Computed values

Al6P3As2Sb [Cm] / PBEsol+D3 / reciprocal of the direction-averaged inverse hole effective mass: 0.284 m_0
InGaAlP3 [P3m1], +1.2% shear strain between [1-100] and [0001] / GLLB-SC / reciprocal of the direction-averaged inverse hole effective mass: 0.291 m_0
Pb2ZrSnSe6 [Cm] / r²SCAN / reciprocal of the direction-averaged inverse hole effective mass: 1.058 m_0
orthorhombic ordered Sn₀.₅Ge₀.₅S [Pmn2₁], +1.8% [001]/[100] shear strain / rev-vdW-DF2 / reciprocal of the direction-averaged inverse hole effective mass: 0.320 m_0 / ΔE vs. the undeformed cell: 0.949 meV atom⁻¹ / σ_shear: 0.740 GPa
wurtzite CSn, (0001)-plane biaxial strain: +1.5%, cell clamped out of plane / PW91 / reciprocal of the direction-averaged inverse hole effective mass: 0.164 m_0
Cs2Au2I3Cl3 [Fmm2], -3.6% uniaxial strain along [001], other dimensions held / PBE / reciprocal of the direction-averaged inverse hole effective mass: 0.166 m_0 / uniaxial normal stress (compression negative): -0.730 GPa
MgZn4O5 [I-4m2] / AM05 / reciprocal of the direction-averaged inverse hole effective mass: 0.640 m_0
rhombohedral B₂GaN₃ [R32] / rVV10 (remark: doubtful) / reciprocal of the direction-averaged inverse hole effective mass: 0.879 m_0
Ca2TiSnO6 [P4/mmm] / SCAN (remark: doubtful) / reciprocal of the direction-averaged inverse hole effective mass: 1.177 m_0
orthorhombic AlCdInO₄ [Imma] / LDA (remark: doubtful) / reciprocal of the direction-averaged inverse hole effective mass: 1.388 m_0
PbCdTe2 [P3m1] / r²SCAN (remark: doubtful) / reciprocal of the direction-averaged inverse hole effective mass: 0.486 m_0
Ge2Sb2S5 [P-3m1] / rev-vdW-DF2 / reciprocal of the direction-averaged inverse hole effective mass: 0.356 m_0